DFT results

Si15C17 in Pm by DFT-r2SCAN -> net magnetic moment 0.0 μB per atom
radium cadmium arsenide RaCd2As2 in P-3m1 by r2SCAN+rVV10 -> net magnetic moment 0.0 μB per atom
Cd2ZnBeSe4 in Pmn21 by DFT-r2SCAN -> net magnetic moment 0.0 μB per atom
Pd-Au-In compound Pd2AuIn in P4/mmm by DFT-r2SCAN -> net magnetic moment 0.0 μB per atom
YZr4N6 in Cmcm by DFT-r2SCAN -> net magnetic moment 0.0 μB per atom
Sc-Rh-Pd-Cu compound Sc5RhPd3Cu in P4/nmm by DFT-r2SCAN (remark: the magnetic order is undecided) -> net magnetic moment 0.0 μB per atom
lead oxide Pb5O6 in R3c by DFT-r2SCAN -> net magnetic moment 0.0 μB per atom
rhenium dinitride in P21/c by DFT-r2SCAN -> net magnetic moment 0.0 μB per atom
LaAl3C3 in P63mc by DFT-r2SCAN -> net magnetic moment 0.0 μB per atom
NaCuHgHfO4 in P2/c by DFT-r2SCAN -> net magnetic moment 0.0 μB per atom
Lu5CdSc5SiO18 in P1 by r2SCAN0 -> net magnetic moment 0.0 μB per atom
Li2Sr3GeTe2 in P-3m1 by r2SCAN+rVV10 -> net magnetic moment 0.0 μB per atom